Calculated properties

When geikielite (magnesium titanate) in R-3, No. 148 (-2.4% strain applied along the [1-100] axis) is calculated with GGA-PBEsol, the computed electronic band gap is 3.5 eV. Experimentally, unstrained MgTiO3 (R-3) has a band gap of 3.7 eV (298 K).
We ran r2SCAN+D3(BJ) on Sc3Ru2Zn in P4/mmm, No. 123 and found that its atomic volume is 17 Å^3/atom.
We ran r²SCAN on InGa4As5 in I-4m2 (remark: doubtful) and found that its mean electronic dielectric constant ε∞ is 12.09 and its zero-frequency electronic refractive index (directional average) is 3.477.
When AgAuSn8 in C222 (+2% biaxial strain in the (100) plane, other dimensions held) is calculated with r²SCAN (remark: without LO-TO splitting), the highest optical phonon frequency at Γ is 122 cm-1.